Calculated properties

According to DFT-PBE, O substituting for N in HfZrCN (R3m) (1 in 7) has a density of states within about 0.4 eV of the Fermi energy of 0.240 states/eV per atom.
According to AM05, a substitutional Re impurity at the Cr site in chromium silicide CrSi2 (I4/mmm, No. 139) (1 in 9) has a density of states within about 0.4 eV of the Fermi energy of 0.169 states/eV per atom.